Simulation summary

As2MgSn2 in R-3m by PBEsol => elastic stiffness coefficient c33 72.91 GPa, elastic stiffness coefficient c44 34.86 GPa, Poisson's ratio from the Hill-averaged bulk and shear moduli 0.273, polycrystalline P-wave velocity 4.004 km/s, transverse sound velocity vt of the polycrystalline aggregate 2.238 km/s, Debye temperature (elastic) 258.5 K
CaGeZn in P6_3/mmc by r²SCAN => elastic stiffness coefficient c33 67.78 GPa, elastic stiffness coefficient c44 38.20 GPa, Poisson's ratio from the Hill-averaged bulk and shear moduli 0.182, polycrystalline P-wave velocity 5.069 km/s, transverse sound velocity vt of the polycrystalline aggregate 3.159 km/s, Debye temperature (elastic) 372.0 K
GeSi7 in P-4m2 by PBEsol => elastic stiffness coefficient c33 151.2 GPa, elastic stiffness coefficient c44 72.85 GPa, Poisson's ratio from the Hill-averaged bulk and shear moduli 0.227, Vickers hardness (empirical model) 9.143 GPa, polycrystalline P-wave velocity 7.902 km/s, transverse sound velocity vt of the polycrystalline aggregate 4.696 km/s
C3Zr4 in R-3m by PBEsol => elastic stiffness coefficient c33 285.2 GPa, elastic stiffness coefficient c44 65.49 GPa, Poisson's ratio from the Hill-averaged bulk and shear moduli 0.246, polycrystalline P-wave velocity 6.746 km/s, transverse sound velocity vt of the polycrystalline aggregate 3.914 km/s, Debye temperature (elastic) 529.9 K
SbSi in R3m by r2SCAN+rVV10 => elastic stiffness coefficient c33 24.99 GPa, elastic stiffness coefficient c44 11.71 GPa, Poisson's ratio from the Hill-averaged bulk and shear moduli 0.212
Ag2GaS4Sc in I-42m by PBEsol => elastic stiffness coefficient c33 75.27 GPa, elastic stiffness coefficient c44 14.19 GPa, Poisson's ratio from the Hill-averaged bulk and shear moduli 0.426, polycrystalline P-wave velocity 4.417 km/s, transverse sound velocity vt of the polycrystalline aggregate 1.585 km/s, Debye temperature (elastic) 191.1 K
Ir2Sc3Zn in P4/mmm, with the lattice vectors of Sc3Co2Zn by PBEsol => elastic stiffness coefficient c33 233.6 GPa, elastic stiffness coefficient c44 105.0 GPa, Poisson's ratio from the Hill-averaged bulk and shear moduli 0.299, polycrystalline P-wave velocity 5.325 km/s, transverse sound velocity vt of the polycrystalline aggregate 2.853 km/s, Debye temperature (elastic) 379.0 K
MgSi2SrZn in P4_2/mmc by r²SCAN => elastic stiffness coefficient c33 117.9 GPa, elastic stiffness coefficient c44 48.81 GPa, Poisson's ratio from the Hill-averaged bulk and shear moduli 0.212, polycrystalline P-wave velocity 5.684 km/s, transverse sound velocity vt of the polycrystalline aggregate 3.438 km/s, Debye temperature (elastic) 411.7 K